Sr₃As₂O₆ (space group R3̄m, No. 166) by r²SCAN → V/N 16 Å³/atom
Cu₄GeSiS₆ (space group Pc, No. 7) by HSE06 → V/N 18 Å³/atom
ScVGe (space group P-62m), no spin by r²SCAN → V/N 17 Å³/atom
Bi₂Mg₃O₆(OH)₄ (space group Cm, No. 8) by r2SCAN+rVV10 → V/N 11 Å³/atom